Computed values

Task: estimate the MS2 result for TaWGeSi₃ (Cm) (remark: doubtful: it includes the strain energy of another functional's geometry).
Answer: ΔE_f -0.22 eV per atom

Task: estimate the PBE result for monoclinic wolframite ScNbO₄ (remark: doubtful: it includes the strain energy of another functional's geometry).
Answer: ΔE_f -3.04 eV per atom

Q: What does PBEsol give for YGaN2 (P3m1)?
A: The ΔE_f is -0.90 eV per atom.

Q: What does r2SCAN give for an isolated sheet of cadmium iodide (CdI₂) (remark: doubtful: it includes the strain energy of another functional's geometry)?
A: The ΔE_f is -0.86 eV per atom.